Computed values

Formula	Symmetry	Method	Remark	ΔEf [eV atom⁻¹]
Ge2Sn3ZnO6	P4mm, No. 99	DFT-LDA	doubtful: it includes the strain energy of another functional's geometry	-1.3